Calculated properties

r2SCAN+rVV10 gives the reaction GaBr3* → GaBr3(g) at the added Ga atom (originally bonded to 6 F) on (01-12) GaF3 with one additional GaF3 unit (2.01 nm² surface cell) (remark: not checked against measurements) a ΔE_des of the etch product of 2.30 eV.
HSE06-D3(BJ)//r2SCAN+rVV10 gives the reaction Co(CH3COO)2* + 2 H* (on O) → Co vacancy holding 2 H + Co(CH3COO)2(g) at a top Co atom (originally bonded to 5 O) on bare CoO(100) (1.42 nm² cell) (remark: not checked against measurements; a structure isn't fully relaxed; another spin state is close in energy) a ΔE_des of the etch product of 3.05 eV.